Computed values

the reaction HCOOH* → HCOO* + H* on Ru(0001) precovered with 1.3 cod per nm², 1.59 nm² cell, cod: 1,5-cyclooctadiene; harmonic transition-state theory on optB88-vdW//rev-vdW-DF2 (remark: the same calculation in rev-vdW-DF2 missed its lab check on clean surfaces' barriers; any barrier to entering the layer is left out); log10 of the reaction probability per collision from the gas (300 °C, if the layer doesn't block it) 0.0